Computed values

Within DFT-PBEsol, a neutral Li interstitial in Na3Mg2BiO6 in C2/m (36-atom cell, from the pure elements) is found to have a formation energy E_f of -0.12 eV.
A neutral vacancy on the gallium sublattice in orthorhombic Zr3GaO in Cmcm, no. 63 (30 atoms per supercell, pure elements as reference) was studied in DFT-HSE06 (remark: doubtful: it includes the strain energy of another functional's geometry), where its formation energy E_f equals 3.15 eV.
A neutral vacancy on the aluminum sublattice (site 1 of 5) in orthorhombic GaAl7N8 in Amm2, no. 38 (48 atoms per supercell, pure elements as reference) was studied in DFT-PBEsol, where its formation energy E_f equals 8.05 eV.
Within TM, a neutral vacancy on the copper sublattice in tetragonal PdCuAl2 in P4/mmm, no. 123 (32 atoms per supercell, pure elements as reference) is found to have a formation energy E_f of 0.72 eV.
Within PET-OMat-S (machine-learned potential), a neutral vacancy on the nitrogen sublattice in hexagonal ScTiSnN in P6_3mc, no. 186 (32 atoms per supercell, pure elements as reference) is found to have a formation energy E_f of 4.35 eV.
Neutral antisite tantalum on the tungsten sublattice (site 2 of 2) in trigonal TaW2SnS8 in P3m1, no. 156 (36 atoms per supercell, pure elements as reference) was studied in rVV10, where its formation energy E_f equals -1.06 eV.
Neutral antisite tungsten on the molybdenum sublattice (next to 4 Mo and 4 W) in tetragonal WMo3 in P4/mmm, no. 123 (Mo-rich limit, 32-atom supercell) was studied in DFT-PBEsol, where its formation energy E_f equals 0.04 eV.
Within DFT-r2SCAN, neutral antisite phosphorus on the cobalt sublattice in tetragonal SrCo2GeP in I4mm, no. 107 (25 atoms per supercell, pure elements as reference) is found to have a formation energy E_f of 1.91 eV.
A neutral vacancy on the sulfur sublattice (next to 2 Sn and 1 Zr) in monoclinic HfZrSn2S8 in C2/m, no. 12 (24 atoms per supercell, pure elements as reference) was studied in PET-MAD-S 1.6+D3(BJ) (machine-learned potential), where its formation energy E_f equals 2.27 eV.
A neutral vacancy on the phosphorus sublattice (4-fold site) in rhombohedral RbZn4P3 in R-3m, no. 166 (32 atoms per supercell, pure elements as reference) was studied in DFT-PBEsol (remark: doubtful), where its formation energy E_f equals 1.90 eV.
Within vdW-DF3-opt1, a neutral vacancy on the strontium sublattice in trigonal SrZnBiH in P3m1, no. 156 (36 atoms per supercell, pure elements as reference) (remark: doubtful) is found to have a formation energy E_f of 4.01 eV.
Within DFT-r2SCAN, a neutral P interstitial in Ga2Al4P3Sb3 in Pm (48-atom cell, from the pure elements) is found to have a formation energy E_f of 2.39 eV.